First-principles data

r2SCAN+rVV10 gives the (211) surface plane of BLaO3 in Pnma, no. 62 an E_surf of 1.06 J m-2.
r2SCAN meta-GGA gives the (110) surface of ZnSO4 in Pnma an E_surf of 0.53 J m-2.
r2SCAN+rVV10 gives the (114) surface plane of Cd4Na3 in Immm, no. 71 (remark: perhaps lowered by a distortion) an E_surf of 0.42 J m-2.
r2SCAN meta-GGA predicts that the (40-1) surface plane of CN2Sc6 in C2/m, no. 12 has an E_surf of 1.52 J m-2.
r2SCAN meta-GGA gives the (0001) surface of K2TeO3 in P-3 an E_surf of 0.24 J m-2.
r2SCAN meta-GGA gives the (105) surface plane of As2F2OSr2Ti2 in I4/mmm, no. 139 (remark: may be polar) an E_surf of 1.09 J m-2.
r2SCAN meta-GGA gives the (211) surface plane of GeIn2S in I-42d, no. 122 an E_surf of 0.56 J m-2.
r2SCAN meta-GGA gives the (203) surface plane of InMg4Ni in P4/mmm, no. 123 (spin-restricted) an E_surf of 0.76 J m-2.
r2SCAN meta-GGA gives the (10-10) surface plane of NTi2Zn MAX phase an E_surf of 1.77 J m-2.
r2SCAN meta-GGA predicts that the (201) surface plane of Co2Ga4Mn in P4/mmm, no. 123 has an E_surf of 1.57 J m-2.
r2SCAN meta-GGA gives the (111) surface of Hf2TaGe2 in P4/mbm an E_surf of 2.13 J m-2.
r2SCAN meta-GGA predicts that the (101) surface plane of Al2O4Sr in P21/m, no. 11 has an E_surf of 1.10 J m-2.
r2SCAN meta-GGA gives the (301) surface plane of AsCu8 in I4/mmm, no. 139 an E_surf of 1.23 J m-2.
r2SCAN meta-GGA predicts that the (112) surface plane of KTbTe4 in P4/nbm, no. 125 (remark: may be polar) has an E_surf of 0.39 J m-2.
r2SCAN+rVV10 gives the (11-21) surface plane of CrGeNb in P-62m, no. 189 an E_surf of 2.12 J m-2.
r2SCAN meta-GGA predicts that the (10-2) surface plane of O4SbY in P21/c, no. 14 has an E_surf of 1.43 J m-2.
r2SCAN meta-GGA predicts that the (101) surface plane of Ag2HgS3SnTe in P1, no. 1 has an E_surf of 0.24 J m-2.
r2SCAN meta-GGA predicts that the (110) surface plane of HfNTi2 in Cmmm, no. 65 has an E_surf of 2.54 J m-2.
r2SCAN meta-GGA predicts that the (103) surface of CuCd2BS4 in I-4 has an E_surf of 0.55 J m-2.
r2SCAN meta-GGA predicts that the (023) surface plane of Al2Fe3Si4 in Cmcm, no. 63 (spin-restricted) has an E_surf of 2.10 J m-2.
r2SCAN+U+rVV10 gives the (21-31) surface plane of Nb3O6Ti in R-3, no. 148 an E_surf of 1.35 J m-2.
r2SCAN meta-GGA predicts that the (311) surface plane of C54 Si2Ti in Fddd, no. 70 has an E_surf of 1.82 J m-2.
r2SCAN meta-GGA gives the (113) surface plane of CaGaIr2Si in P4/nmm, no. 129 an E_surf of 1.62 J m-2.
r2SCAN meta-GGA predicts that the (11-1) surface plane of Ca2N8Si5 in Cc, no. 9 (remark: may be polar) has an E_surf of 2.17 J m-2.